Calculated properties

r2SCAN+rVV10 gives C₉H₁₀HoNO₉ in P-1 a formation energy of -0.98 eV per atom.